First-principles data

## orthorhombic Mg3Rh5 in Cmmm
r²SCAN results
formation enthalpy: -0.29 eV/atom